DFT results

r2SCAN ΔSCF run on m-zirconium dioxide, Cl_{O}–O_{i} pair, charge -1, on the O site with 3 Zr at 2.05 to 2.16 Å, atom: Zr with 6 O at 2.07 to 2.19 Å and 1 Cl at 2.49 Å, 2.3 Å from the defect (remark: such values missed their lab check, which had only other elements) finished: ΔBE(Zr 3d) vs. defect-free bulk = -0.03 eV, Zr 3d initial-state CLS vs. defect-free bulk = 0.07 eV, final-state term of the Zr 3d CLS (referenced to the defect-free bulk) = -0.10 eV